vdW-DF-cx run on VRuCu2 (space group P4/mmm) finished: magnetization M = 0.03 μB/atom
PBEsol run on Ba4Ni (space group Fdd2) finished: cell volume per atom = 47.2 A^3/atom
PBEsol run on Sr2MnNbO6 (space group Fm-3m), starting from the I4/mmm structure (remark: doubtful) finished: optical reflectance for 589 nm light = 15.11 %, 589 nm refractive index = 2.232, extinction coefficient k at 589 nm = 0.267, 193 nm refractive index = 1.544, extinction coefficient k at 193 nm = 1.150
HSE06+D3(BJ) run on HfSnS3Se (space group Pm) finished: cell volume per atom = 22.2 A^3/atom
PBEsol run on MnFeCo2Ni (space group Fmm2), -2.4% biaxial strain in the (001) plane finished: cell volume per atom = 10.3 A^3/atom
PBEsol run on U4ReOsAl6 (space group P-3m1), uniaxial strain ε = +4.5% along [0001] finished: mean transverse strain ε_trans = -1.218 %
PBEsol run on TiPd2Ag4 (space group C2/m) finished: DOS within ~0.2 eV of EF = 0.481 states/eV per atom
LDA run on Fe5Ir (space group Amm2) (remark: doubtful) finished: magnetization M = 0.00 μB/atom
PBEsol run on Cd7S3Te4 (space group R3m) finished: cell volume per atom = 30.0 A^3/atom
LDA run on In2CdTe2 (space group P21/m) (remark: doubtful: it includes the strain energy of another functional's geometry) finished: formation energy = -0.15 eV per atom
HSE06 run on cadmium aluminate (space group Imma), +3% equibiaxial strain in (001) finished: effective mass of electrons = 0.31 m_e
HSE06+D3(BJ) run on C2H7N3S2 (space group P-1), P = 2 GPa finished: cell volume per atom = 8.9 A^3/atom
LDA run on Sc5YGaN7 (space group R3m) (remark: doubtful: the gap is so narrow that the bands may be crossed or inverted) finished: calculated VBM–CBM gap = 0.11 eV
HSE06 run on Sr4CaHg (space group P4/mmm) finished: cell volume per atom = 46.2 A^3/atom
HSE06 run on potassium dititanate (space group C2/m) finished: lowest photon energy hν with α ≥ 10 μm⁻¹ = 5.441 eV, optical reflectance for 589 nm light = 8.950 %, 589 nm refractive index = 1.854, extinction coefficient k at 589 nm = 0.000, 193 nm refractive index = 2.558, extinction coefficient k at 193 nm = 0.489
r2SCAN+rVV10 run on HfVPtS6 (space group Cm) finished: maximum spin magnetic moment on a single atom = 1.189 Bohr magnetons
PBEsol run on NaHgPbSb (space group F-43m) finished: min. optical phonon freq. at Γ (imag. as negative) = 54.93 cm^-1
LDA run on C10H11NTe (space group P-1), P = 1 GPa finished: directional harmonic mean hole mass ⟨1/mh*⟩⁻¹ = 2.411 m_e
r2SCAN run on Cu2ZrTe3 (space group Imm2) finished: cell volume per atom = 28.8 A^3/atom
HSE06 run on BaSrScHfO6 (space group F-43m) finished: DOS within ~0.2 eV of EF = 0.479 states/eV per atom, GH = 81.51 GPa, Young's modulus (Voigt–Reuss–Hill average) = 206.4 GPa, c11 = 285.8 GPa, c12 = 77.99 GPa, c44 = 69.25 GPa
PBEsol run on KLaHf2O6 (space group P4/mmm), lattice fixed to that of KLaTi2O6 finished: c33 = 678.9 GPa, c44 = 58.77 GPa, polycrystalline Poisson's ratio ν (Hill average) = 0.347, longitudinal wave velocity of the polycrystalline aggregate = 7.202 km/s, transverse wave speed cT in a polycrystalline solid = 3.485 km/s, Debye temperature ΘD from the average sound velocity = 512.4 K
PBEsol+D3(BJ) run on InSbTe4 (space group P-1) finished: DOS within ~0.4 eV of EF = 0.573 states/eV per atom
PBEsol+DMFT run on MnHgF2 (space group C2/m), +3% biaxial strain in the (001) plane finished: maximum dynamically screened moment of a d shell in the paramagnetic state = 4.927 Bohr magnetons, largest instantaneous d-shell magnetic moment = 4.934 Bohr magnetons
r2SCAN+D3(BJ) run on Bi2AsSe2 (space group C2/m) finished: calculated density = 7.796 g cm⁻³, average nearest-neighbour interatomic distance = 2.660 Å, length of lattice vector a = 11.11 Å, cell length b = 4.137 Å, lattice parameter c = 13.07 Å, angle β between the conventional lattice vectors a and c = 112.7 °
PBEsol run on Zr3As4 (space group I-43d) finished: DOS within ~0.4 eV of EF = 0.269 states/eV per atom
HSE06 run on Y3GaAl3P7 (space group R3m) finished: calculated density = 3.068 g cm⁻³, average nearest-neighbour interatomic distance = 2.456 Å, length of lattice vector a = 4.037 Å, lattice parameter c = 72.96 Å, average distance from the Y site to its 4 nearest neighbors = 2.661 Å
rev-vdW-DF2 run on Ti5S4Se6 (space group C2/m) finished: cell volume per atom = 20.4 A^3/atom
rev-vdW-DF2 run on TiMo2Se6 (space group P3m1) finished: formation energy = -0.79 eV per atom
HSE06 run on Cd2TaN3 (space group C2/m) (remark: doubtful) finished: effective mass of electrons = 0.81 m_e
CAM-B3LYP run on C31H19N3 (space group Cc) finished: calculated VBM–CBM gap = 5.98 eV
WC run on Ag2MgSiO4 (space group I-4), P = 6 GPa finished: cell volume per atom = 12.3 A^3/atom
revTPSS run on Cd2Zn3Te5 (space group I-4m2) finished: directional harmonic mean hole mass ⟨1/mh*⟩⁻¹ = 0.200 m_e